Simulation summary

formula	symmetry	system	functional	remark	principal ⁶⁹Ga hyperfine value (smallest in size) [MHz]	principal ⁶⁹Ga hyperfine value (middle in size) [MHz]	principal ⁶⁹Ga hyperfine value (largest in size) [MHz]
alpha-gallium nitride	-	complex of substitutional P on the N site and substitutional Ca on the Ga site, charge 0, spin 1/2, about C3v symmetry, nucleus: Ga with 4 N at 1.94 to 1.95 Å, 4.48 Å from the atom with the most spin, mean of 6 alike	HSE	the isotropic part lacks core polarization	-4.70	-7.94	-8.31
beta-Ga2O3	C2/m	W on Ga's site, charge 0, spin 3/2, on the Ga site with 6 O at a mean 2.00 Å, about Cs symmetry, nucleus: Ga with 4 O at 1.83 to 1.87 Å, 3.33 Å from the atom with the most spin	HSE	rough, as it's sensitive to the k-mesh; the isotropic part lacks core polarization	16.5	17.0	19.0
zinc-blende gallium arsenide	-	complex of substitutional N on the As site and a Ga-on-As antisite, charge 0, spin 1, about Cs symmetry, nucleus: Ga with 3 As at 2.44 to 2.45 Å and 1 Ga at 2.59 Å, 2.59 Å from the atom with the most spin, mean of 2 alike	HSE	the ground state is unsure; the isotropic part lacks core polarization	133	134	242